First-principles data

According to r2SCAN, In3MnNa3S8 (space group R-3m) has a band centre from the valence band top (filled shells, S 3p) of -1.91 eV.